r²SCAN gives Si replacing Al paired with Hf replacing Al (Si_Al–Hf_Al) in sapphire (aluminium oxide) (charge state -2) a mean Bader charge per atom for 3 O atoms lying 2.0 Å from the defect center of -1.51 e, a mean Bader charge per atom for 3 O atoms lying 2.5 Å from the defect center of -1.69 e, a mean Bader charge per atom for 3 Al atoms lying 3.2 Å from the defect center of 2.50 e, a mean Bader charge per atom for 3 O atoms lying 3.3 Å from the defect center of -1.61 e, a net atomic charge from Bader analysis for one Al atom 3.7 Å from the center of the defect of 2.38 e and a net atomic charge from Bader analysis for one O atom 4.2 Å from the center of the defect of -1.69 e.